r2SCAN with HSE06 band edges gives a lithium-on-strontium substitution in Sr6CaHf(BO3)6 (R-3) (remark: further charges may be stable) a zero-phonon line for electron capture in charge state 0 of 4.81 eV, a reorganization energy for electron capture by the q = 0 defect of 1.42 eV, an average phonon energy ⟨ħω⟩ for electron trapping at a defect of charge 0 of 83 meV, a lower bound on the HR factor for electron capture at charge 0 of 17.1, a classical electron capture barrier for charge state 0 of 2.03 eV and a photoluminescence peak energy for radiative recombination of a conduction-band electron with the defect in charge state 0 of 3.39 eV.
r2SCAN+rVV10 with HSE06 band edges predicts that a missing cadmium atom in cubic CdSe (F-43m) has a (1-/2-) thermodynamic transition level above the valence band edge of 0.97 eV and a (1-/2-) thermodynamic transition level below the conduction band edge of 0.55 eV.